r2SCAN+D4 run on orthorhombic SiO2 (silica) (space group Ibam), -3.6% biaxial strain parallel to (010) finished: static dielectric constant = 4.7 [expt.: unstrained SiO2 (amorphous, fused quartz): static permittivity 3.9 (at 1 MHz)]
MACE-MPA-0 (machine-learned potential) run on SnSiSe3 (space group R-3) finished: VRH shear modulus G = 16.49 GPa, Hill Young's modulus EH = 44.72 GPa, C11 = 71.48 GPa, C12 = 42.48 GPa, C13 = 38.73 GPa, C33 = 84.03 GPa
DFT-LDA run on Hf2CSb (space group R-3m) finished: formation energy = -0.78 eV per atom
SevenNet-0 (machine-learned potential) run on orthorhombic AlMgSc (space group Imma) finished: softest optical mode frequency at q = 0 (negative if unstable) = 120.7 cm^-1
HSE run on rock-salt ZnO (space group Fm-3m), +5.4% shear strain between [110] and [001] finished: theoretical energy gap = 2.58 eV [expt.: unstrained ZnO (wurtzite, P63mc): band gap 3.37 eV]
r²SCAN run on rhombohedral GaYSc6O12 (space group R-3) finished: direction-averaged hole mass mh (harmonic mean) = 3.004 m0, highest Γ-point phonon frequency of the simulation cell = 652.1 cm^-1, energy of mixing ΔE_mix (reference states: Sc3YO6 and Sc3GaO6, both in space group R-3) = -19.87 meV/atom
r2SCAN+D3(BJ) run on dehydroxylated pyrophyllite (Al2Si4O11), +2.25% biaxial strain parallel to (001) finished: theoretical energy gap = 4.81 eV
GGA-PBEsol run on tetragonal scheelite bismuth vanadate, +2% biaxial strain parallel to (001) finished: softest optical mode frequency at q = 0 (negative if unstable) = 56.40 cm^-1, direction-averaged optical dielectric constant = 7.204, isotropically averaged refractive index n(λ → ∞) = 2.684, ne − no = -0.203 [expt.: unstrained BiVO4 (phase not stated): refractive index 2.45 (at 670 nm, mean index)]
r²SCAN run on monoclinic ordered BiTa0.5Nb0.5O4 (space group P2) finished: mean atomic volume = 13.3 A^3/atom
HSE run on AlPd2 (space group I4/mmm), on the lattice of AlAu2 (remark: without LO-TO splitting) finished: ω_max(Γ) = 187 cm^-1
r²SCAN run on tetragonal ReMo2W (space group P4/mmm) (remark: doubtful) finished: DOS within ~0.2 eV of EF = 0.838 states/eV per atom, average vF = 4.454 10⁵ m/s
SevenNet-l3i5 (machine-learned potential) run on cubic SnNi3N (space group Pm-3m) finished: mean atomic volume = 11.9 A^3/atom